Calculated properties

Calculations on Co21B6Sb2 (Fm-3m) with r²SCAN yield a site magnetic moment (max.) of 2.11 μ_B, a magnetization of 1.00 T, a magnitude of the spin polarisation of the Fermi-level density of states of 40 % and an energy change from FM to the most stable non-FM ordering of 24 meV per magnetic atom.
With HSE06, we obtain for V16HfNi4Cu3O48 (C2) (remark: the magnetic order is undecided) a site magnetic moment (max.) of 1.73 μ_B, a magnetization of 0.11 T and an energy change from FM to the most stable non-FM ordering of 0.0 meV per magnetic atom.
Calculations on Mn2LiN3 (Cmc2_1) with r²SCAN yield a site magnetic moment (max.) of 2.55 μ_B, a magnetization of 0.00 T, a magnitude of the spin polarisation of the Fermi-level density of states of 0.00 % and an energy change from FM to the most stable non-FM ordering of -12 meV per magnetic atom.
With r²SCAN, we obtain for IrBa2O5 (Pnma) a site magnetic moment (max.) of 1.02 μ_B, a magnetization of 0.00 T and an energy change from FM to the most stable non-FM ordering of -61 meV per magnetic atom.